Within PBE0@PBE, Ge₅Si(010) (Imm2) (12.1 Å slab, dangling bonds saturated with H) is found to have a calculated band gap of 2.06 eV.
Within GGA-PBEsol, a thin film exposing the (100) face of MgGeO₃ (with a thickness of about 11 Å, orientation given in the ordered crystal's own axes) is found to have a calculated smallest direct gap of 2.033 eV.
ordered Mg₀.₅Zn₀.₅O (P4/mmm) was studied in SevenNet-l3i5 (machine-learned potential), where its highest zone-centre vibration of the computed cell equals 463.1 cm⁻¹ and its energy of mixing from MgO and ZnO in the Fm-3m structure equals -4.323 meV/atom.
Within GGA-PBEsol, Zn replacing Al (Zn_Al) in A15 V₃Al (site fraction 1/8) (remark: doubtful) is found to have a density of states within about 0.4 eV of the Fermi level of 1.476 states/eV per atom and a net spin moment of the cell of 0.035 μB.
Within r²SCAN, ordered Hf₀.₅Zr₀.₅Se₂ (R3̄m) is found to have a density of states within about 0.2 eV of the Fermi level of 0.267 states/eV per atom.
La replacing Ca (La_Ca) in α-CaH₂ (site fraction 1/8) was studied in PBE+D3(BJ) (remark: doubtful), where its net spin moment of the cell equals 0.454 μB and its largest spin moment on one atom equals 0.124 μB.
Within GGA-PBE, scheelite-type LuVO₄ (I4₁/a) is found to have a highest zone-centre vibration of the computed cell of 806.9 cm⁻¹.
Mg2Ti3SnO10 (Cm) was studied in rigid-ion Morse (force field), where its volume equals 12.0 Å³ per atom.